BiInS3 (Pnma), Bi-on-In antisite defect by DD-RSH-CAM (remark: further charges may be stable) → double donor level (+/2+) above Ev 0.39 eV, double donor level (+/2+) below Ec 1.90 eV, donor level (0/+) above Ev 0.66 eV, donor level (0/+) below Ec 1.63 eV
Ta2O3(TeO3)2 (P21/c), N on O's site, site 4e at 0.28 0.07 0.91, in the growth that favours it most by r²SCAN with HSE06 band edges → formation energy for EF in the middle of the band gap 3.68 eV
rutile SnO2 (P42/mnm), Al on Sn's site next to Nb on Sn's site by PBE0 → complex binding energy for Al_Sn^× + Nb_Sn^• -> (Al_Sn–Nb_Sn)^• (positive = bound) 0.15 eV, complex binding energy for Al_Sn′ + Nb_Sn^• -> (Al_Sn–Nb_Sn)^× (positive = bound) 0.52 eV
Cs(C2HO4)(C2H2O4)·2H2O (P-1), (10-1) surface, ending in half a plane of H over O, half a plane of H and Cs by r²SCAN+rVV10 → γ_surf 0.2 J/m^2
NaPb2IO6 (P21/c), (001) surface plane, outermost layer Pb, subsurface O, from the bulk band edges by r2SCAN → electron affinity 2.4 eV
chalcopyrite CuAlS2 (I-42d), substitutional F on the S site, growth conditions most conducive to defect formation by r²SCAN with HSE06 band edges (remark: further charges may be stable) → formation energy for EF in the middle of the band gap 2.09 eV
CrB-type NbB (Cmcm), (010) surface plane, outermost layer Nb, subsurface B by r2SCAN → half the trace of the surface stress tensor (tensile positive) 5.7 N/m
MnSnF6 (R-3), (0001) surface, ending in half a plane of Mn over 3 F, from the bulk band edges by r²SCAN+U → VBM depth below vacuum 8.3 eV
Ba2Sc2(B2O5)(BO3)2 (C2/c), substitutional N on the O site, Wyckoff position 4e (0, 0.58, 0.25), at the chemical potential limit most favorable to the defect by r²SCAN with HSE06 band edges → formation energy for EF in the middle of the band gap 1.72 eV
Sr3Al2As4 (C2/c), C on As's site, site 8f at 0.16 0.08 0.57 by HSE06 (remark: further charges may be stable) → acceptor level (-/0) above Ev 0.18 eV, acceptor level (-/0) below Ec 1.60 eV
21R-SiC (R3m), substitutional Ti on the Si site, Wyckoff 3a (0, 0, 0.62), at the chemical potential limit that most favors the defect by r²SCAN with HSE06 band edges → formation energy for EF in the middle of the band gap 2.23 eV
Ca3WO6 (R-3), substitutional Cl on the O site, Wyck. 18f, x/a = 0.03, y/b = 0.19, z/c = 0.4 by r²SCAN with HSE06 band edges (remark: further charges may be stable) → unpaired electron number in the q = +1 state 0.00, unpaired electron number in the q = 0 state 1